Calculated properties

clean TiN(100) slab, surface Ti atom (bonded to 5 N, and to Br of the adsorbate; 0.1 Å below the adsorbate-free surface's top heavy atom; one of 4 alike) beside intact adsorbed HfBr4, adsorbed at an areal density of 0.86/nm²; r2SCAN ΔSCF on r2SCAN+rVV10 geometries (remark: its lab check passed, but had no case like this); Ti 2p3/2 relative binding energy (substrate line set to zero) 0.03 eV; initial-state part of BE(Ti 2p3/2) − BE(substrate Ti 2p3/2) 0.09 eV; core-hole screening contribution to the Ti 2p3/2 BE shift relative to the substrate signal -0.06 eV